- Hf2ZrSnO8 (I-42m): DFT (LDA) (remark: doubtful: it includes the strain energy of another functional's geometry) mixing energy relative to HfZrO₄ and HfSnO₄ in the P4̄m2 structure -10.13 meV per atom
- ordered Cd₀.₅Zn₀.₅Cl₂ (C2/m), two-dimensional structure, number of layers: 2: HSE06@PBE theoretical direct gap E_g,dir 5.216 eV